DFT results

| crystal | space group | system | theory | remark | defect formation enthalpy ΔHf [eV] |
|---|---|---|---|---|---|
| In6AlP6Sb | R3m | neutral vacancy on the phosphorus sublattice (site 1 of 6), supercell size: 42 atoms, reference: pure elements | r²SCAN+rVV10 | doubtful: it includes the strain energy of another functional's geometry | 2.75 |
| InB4Sb5 | Cm | neutral Sb vacancy (next to 2 B), 30-atom cell, from the pure elements | hybrid DFT (HSE06) | doubtful: it includes the strain energy of another functional's geometry | 1.13 |
| BaZnAlSi2 | I-4m2 | neutral Al vacancy, 25-atom cell, from the pure elements | hybrid DFT (HSE06) | doubtful: it includes the strain energy of another functional's geometry | -0.24 |
| Ti2MnTe6 | P-3m1 | neutral manganese-on-titanium antisite, supercell size: 36 atoms, reference: pure elements | DFT (r2SCAN) | doubtful: it includes the strain energy of another functional's geometry | 1.40 |
| ordered Ge1.5Si1.5N4 | Cc | neutral vacancy on the silicon sublattice (site 1 of 3), supercell size: 28 atoms, reference: pure elements | DFT (LDA) | doubtful: it includes the strain energy of another functional's geometry | 12.55 |
| TaRuPtPd | Pmmm | neutral platinum-on-tantalum antisite, supercell size: 32 atoms, reference: pure elements | r²SCAN+D3(BJ)-ATM | - | 2.86 |
| YAgW2O8 | C2/m | neutral vacancy on the tungsten sublattice (4-fold site), supercell size: 24 atoms, reference: pure elements | DFT (PBEsol) | - | 15.78 |
| Ir2NiCu2Al3 | Cmm2 | neutral N interstitial, 32-atom cell, from the pure elements | hybrid DFT (HSE06) | doubtful: it includes the strain energy of another functional's geometry | 1.61 |